At the LAK on r2SCAN geometries level, an O atom (neighbours In at 2.04 Å (which has 3 O), In at 2.07 Å (5 O), In at 2.10 Å (6 O); 2.98 Å from the defect) at an O vacancy holding one H (charge 0; as H on metal; the missing O was bonded to 1 In and 2 Ga; nearest metals In at 1.6 Å, Ga at 2.0 Å, Ga at 2.7 Å, Ga at 3.5 Å and In at 3.7 Å) in indium gallium oxide (amorphous, 1 In per 1 Ga) (remark: not checked against measurements; a learned potential made the glass; this form is never the stable one in HSE06) shows an isotropic ¹⁷O hyperfine coupling of -40.1 MHz, a principal ¹⁷O hyperfine value (smallest in size) of -28.1 MHz, a principal ¹⁷O hyperfine value (middle in size) of -28.9 MHz and a principal ¹⁷O hyperfine value (largest in size) of -63.2 MHz.

According to HSE06 on r2SCAN geometries, an O atom (neighbours Ga at 1.91 Å (which has 3 O), Zn at 1.99 Å (4 O), Zn at 2.06 Å (5 O), Zn at 2.12 Å (5 O); 2.01 Å from the defect) at an O vacancy (charge +1; the missing O was bonded to 2 In and 1 Ga; nearest metals Ga at 1.3 Å, In at 2.3 Å, In at 3.0 Å, Zn at 3.1 Å and Zn at 3.6 Å) in amorphous InGaZnO4 (cooled at 270 K/ps) (remark: not checked against measurements; a learned potential made the glass; it may ionize in a larger cell; this form is never the stable one in HSE06) has an isotropic ¹⁷O hyperfine coupling of -76.0 MHz, a principal ¹⁷O hyperfine value (smallest in size) of -63.0 MHz, a principal ¹⁷O hyperfine value (middle in size) of -63.0 MHz and a principal ¹⁷O hyperfine value (largest in size) of -101 MHz.

At the LAK on r2SCAN geometries level, an O atom (neighbours Ga at 1.84 Å (which has 3 O), Ga at 1.93 Å (5 O), Ga at 1.97 Å (4 O); 1.97 Å from the defect) at an O vacancy holding one H (charge 0; as H on metal; the missing O was bonded to 3 Ga; nearest metals Ga at 1.8 Å, Ga at 1.9 Å, Ga at 2.3 Å, Zn at 3.1 Å and Zn at 3.2 Å) in gallium zinc oxide (amorphous, 1 Ga per 1 Zn) (remark: not checked against measurements; a learned potential made the glass; this form is never the stable one in HSE06) shows an isotropic ¹⁷O hyperfine coupling of -94.0 MHz, a principal ¹⁷O hyperfine value (smallest in size) of -69.0 MHz, a principal ¹⁷O hyperfine value (middle in size) of -70.0 MHz and a principal ¹⁷O hyperfine value (largest in size) of -144 MHz.

According to HSE06 on r2SCAN geometries, an O atom (neighbours Ga at 1.84 Å (which has 4 O), Ga at 1.89 Å (3 O), Ga at 2.06 Å (5 O); 2.91 Å from the defect) at an O vacancy (charge +1; the missing O was bonded to 2 Ga and 1 Zn; nearest metals Zn at 1.6 Å, Ga at 1.7 Å, Ga at 2.7 Å, Ga at 3.2 Å and Ga at 3.5 Å) in amorphous Ga-Zn oxide (Ga:Zn = 2:1) (remark: not checked against measurements; a learned potential made the glass; this form is never the stable one in HSE06) has an isotropic ¹⁷O hyperfine coupling of -28.3 MHz, a principal ¹⁷O hyperfine value (smallest in size) of -10.0 MHz, a principal ¹⁷O hyperfine value (middle in size) of -10.7 MHz and a principal ¹⁷O hyperfine value (largest in size) of -64.3 MHz.

At the LAK on r2SCAN geometries level, an O atom (neighbours Ga at 1.84 Å (which has 4 O), Ga at 1.88 Å (3 O), Ga at 1.93 Å (5 O); 2.98 Å from the defect) at an O vacancy (charge +1; the missing O was bonded to 3 Ga; nearest metals Ga at 1.7 Å, Ga at 1.8 Å, Ga at 2.3 Å, Ga at 3.4 Å and Ga at 3.4 Å) in amorphous Ga-Zn oxide (Ga:Zn = 5:1) (remark: not checked against measurements; a learned potential made the glass; this form is never the stable one in HSE06) shows an isotropic ¹⁷O hyperfine coupling of -69.2 MHz, a principal ¹⁷O hyperfine value (smallest in size) of -58.1 MHz, a principal ¹⁷O hyperfine value (middle in size) of -58.3 MHz and a principal ¹⁷O hyperfine value (largest in size) of -91.2 MHz.

At the LAK on r2SCAN geometries level, an O atom (neighbours Ga at 1.86 Å (which has 4 O), Ga at 1.88 Å (4 O), Ga at 1.92 Å (2 O); 2.72 Å from the defect) at an O vacancy holding one H (charge 0; as H on metal; the missing O was bonded to 2 Ga; nearest metals Ga at 1.2 Å, Ga at 2.2 Å, Ga at 3.2 Å, Ga at 3.5 Å and Ga at 3.5 Å) in glassy Ga$_{2}$O$_{3}$ (remark: not checked against measurements; a learned potential made the glass; this form is never the stable one in HSE06) shows an isotropic ¹⁷O hyperfine coupling of -53.0 MHz, a principal ¹⁷O hyperfine value (smallest in size) of -47.4 MHz, a principal ¹⁷O hyperfine value (middle in size) of -47.7 MHz and a principal ¹⁷O hyperfine value (largest in size) of -64.0 MHz.

According to LAK on r2SCAN geometries, an O atom (neighbours Zn at 1.91 Å (which has 3 O), Zn at 1.98 Å (4 O), Zn at 1.99 Å (4 O), Zn at 2.05 Å (4 O); 2.8 Å from the defect) at an O vacancy (charge +1; the missing O was bonded to 1 Ga and 2 Zn; nearest metals Ga at 1.7 Å, Zn at 1.9 Å, Zn at 2.0 Å, Ga at 3.1 Å and Zn at 3.2 Å) in gallium zinc oxide (amorphous, 1 Ga per 5 Zn) (remark: not checked against measurements; a learned potential made the glass; this form is never the stable one in HSE06) has an isotropic ¹⁷O hyperfine coupling of -34.4 MHz, a principal ¹⁷O hyperfine value (smallest in size) of -23.4 MHz, a principal ¹⁷O hyperfine value (middle in size) of -23.6 MHz and a principal ¹⁷O hyperfine value (largest in size) of -56.2 MHz.

At the HSE06 on r2SCAN geometries level, an O atom (neighbours Zn at 2.03 Å (which has 4 O), In at 2.11 Å (5 O), Zn at 2.12 Å (4 O), Zn at 2.18 Å (5 O); 2.48 Å from the defect) at interstitial H (charge 0; as H on metal; nearest metals Zn at 1.9 Å, Zn at 2.2 Å, Zn at 2.7 Å, Zn at 2.7 Å and Zn at 2.9 Å) in amorphous In-Zn oxide (In:Zn = 1:3) (remark: a learned potential made the glass; this form is never the stable one in HSE06) shows an isotropic ¹⁷O hyperfine coupling of -24.5 MHz, a principal ¹⁷O hyperfine value (smallest in size) of -12.6 MHz, a principal ¹⁷O hyperfine value (middle in size) of -13.0 MHz and a principal ¹⁷O hyperfine value (largest in size) of -47.8 MHz.

At the DFT-r2SCAN level, an O atom (neighbours Ga at 1.91 Å (which has 4 O), Ga at 1.97 Å (4 O), Ga at 2.10 Å (4 O); 1.66 Å from the defect) at an O vacancy (charge +1; the missing O was bonded to 3 Ga; nearest metals Ga at 1.8 Å, Ga at 1.8 Å, Ga at 2.0 Å, Ga at 3.3 Å and Ga at 3.5 Å) in indium gallium oxide (amorphous, 1 In per 5 Ga) (remark: not checked against measurements; a learned potential made the glass; this form is never the stable one in HSE06) shows an isotropic ¹⁷O hyperfine coupling of -97.0 MHz, a principal ¹⁷O hyperfine value (smallest in size) of -86.0 MHz, a principal ¹⁷O hyperfine value (middle in size) of -87.0 MHz and a principal ¹⁷O hyperfine value (largest in size) of -117 MHz.

According to LAK on r2SCAN geometries, an O atom (neighbours Ga at 1.83 Å (which has 4 O), Ga at 1.87 Å (4 O), Zn at 1.97 Å (4 O); 2.59 Å from the defect) at interstitial H (charge 0; as H on metal; nearest metals Zn at 1.9 Å, Ga at 2.7 Å, Ga at 3.0 Å, Ga at 3.2 Å and Zn at 3.4 Å) in amorphous 1:2:1 indium-gallium-zinc oxide (remark: a learned potential made the glass; the structure isn't a minimum in HSE06; this form is never the stable one in HSE06) has an isotropic ¹⁷O hyperfine coupling of -34.0 MHz, a principal ¹⁷O hyperfine value (smallest in size) of -27.8 MHz, a principal ¹⁷O hyperfine value (middle in size) of -28.1 MHz and a principal ¹⁷O hyperfine value (largest in size) of -46.1 MHz.

According to LAK on r2SCAN geometries, an O atom (neighbours Ga at 1.84 Å (which has 4 O), Ga at 1.85 Å (4 O), In at 2.20 Å (4 O); 3.03 Å from the defect) at an O vacancy (charge +1; the missing O was bonded to 1 In and 2 Ga; nearest metals Ga at 1.7 Å, In at 2.1 Å, Ga at 2.5 Å, In at 3.1 Å and Ga at 3.6 Å) in amorphous In-Ga oxide (In:Ga = 1:2) (remark: not checked against measurements; a learned potential made the glass; this form is never the stable one in HSE06) has an isotropic ¹⁷O hyperfine coupling of -81.0 MHz, a principal ¹⁷O hyperfine value (smallest in size) of -68.0 MHz, a principal ¹⁷O hyperfine value (middle in size) of -68.0 MHz and a principal ¹⁷O hyperfine value (largest in size) of -106 MHz.

According to LAK on r2SCAN geometries, an O atom (neighbours Zn at 2.02 Å (which has 4 O), In at 2.21 Å (5 O), In at 2.21 Å (4 O), In at 2.23 Å (6 O); 3.27 Å from the defect) at an O vacancy (charge +1; the missing O was bonded to 2 In and 2 Zn; nearest metals Zn at 2.0 Å, In at 2.0 Å, In at 2.4 Å, Zn at 2.8 Å and In at 3.4 Å) in amorphous 2:1:3 indium-gallium-zinc oxide (remark: not checked against measurements; a learned potential made the glass; it may ionize in a larger cell; this form is never the stable one in HSE06) has an isotropic ¹⁷O hyperfine coupling of -102 MHz, a principal ¹⁷O hyperfine value (smallest in size) of -91.0 MHz, a principal ¹⁷O hyperfine value (middle in size) of -92.0 MHz and a principal ¹⁷O hyperfine value (largest in size) of -122 MHz.

According to DFT-r2SCAN, an O atom (neighbours Ga at 1.81 Å (which has 3 O), Zn at 1.94 Å (4 O), Zn at 1.96 Å (4 O); 3.23 Å from the defect) at an O vacancy (charge +1; the missing O was bonded to 1 In, 1 Ga and 2 Zn; nearest metals Ga at 1.9 Å, Zn at 1.9 Å, In at 2.1 Å, Zn at 2.4 Å and In at 3.3 Å) in amorphous 1:1:2 indium-gallium-zinc oxide (remark: not checked against measurements; a learned potential made the glass; it may ionize in a larger cell; this form is never the stable one in HSE06) has an isotropic ¹⁷O hyperfine coupling of -25.3 MHz, a principal ¹⁷O hyperfine value (smallest in size) of -12.4 MHz, a principal ¹⁷O hyperfine value (middle in size) of -12.7 MHz and a principal ¹⁷O hyperfine value (largest in size) of -50.8 MHz.

According to DFT-r2SCAN, an O atom (neighbours Ga at 1.86 Å (which has 4 O), Zn at 1.87 Å (4 O), In at 2.16 Å (5 O); 3.18 Å from the defect) at an O vacancy (charge +1; the missing O was bonded to 1 In and 2 Zn; nearest metals In at 2.0 Å, Zn at 2.1 Å, Zn at 2.2 Å, In at 3.3 Å and Ga at 3.5 Å) in amorphous 3:1:2 indium-gallium-zinc oxide (remark: not checked against measurements; a learned potential made the glass; this form is never the stable one in HSE06) has an isotropic ¹⁷O hyperfine coupling of -43.5 MHz, a principal ¹⁷O hyperfine value (smallest in size) of -28.8 MHz, a principal ¹⁷O hyperfine value (middle in size) of -28.9 MHz and a principal ¹⁷O hyperfine value (largest in size) of -72.9 MHz.

At the HSE06 on r2SCAN geometries level, an O atom (neighbours Ga at 1.85 Å (which has 5 O), Zn at 2.01 Å (5 O), In at 2.20 Å (5 O), In at 2.26 Å (6 O); 2.84 Å from the defect) at an O vacancy (charge +1; the missing O was bonded to 2 In and 2 Ga; nearest metals Ga at 1.9 Å, In at 2.0 Å, In at 2.6 Å, Ga at 2.7 Å and Zn at 3.0 Å) in amorphous 2:3:1 indium-gallium-zinc oxide (remark: not checked against measurements; a learned potential made the glass; this form is never the stable one in HSE06) shows an isotropic ¹⁷O hyperfine coupling of -45.6 MHz, a principal ¹⁷O hyperfine value (smallest in size) of -34.5 MHz, a principal ¹⁷O hyperfine value (middle in size) of -34.6 MHz and a principal ¹⁷O hyperfine value (largest in size) of -67.7 MHz.

According to HSE06 on r2SCAN geometries, an O atom (neighbours Ga at 1.84 Å (which has 3 O), Ga at 1.92 Å (4 O), In at 2.26 Å (6 O); 2.2 Å from the defect) at an O vacancy (charge +1; the missing O was bonded to 1 In and 2 Ga; nearest metals Ga at 1.7 Å, In at 2.1 Å, Ga at 2.1 Å, Ga at 3.2 Å and In at 3.2 Å) in indium gallium oxide (amorphous, 3 In per 1 Ga) (remark: not checked against measurements; a learned potential made the glass; this form is never the stable one in HSE06) has an isotropic ¹⁷O hyperfine coupling of -48.6 MHz, a principal ¹⁷O hyperfine value (smallest in size) of -35.8 MHz, a principal ¹⁷O hyperfine value (middle in size) of -36.3 MHz and a principal ¹⁷O hyperfine value (largest in size) of -73.6 MHz.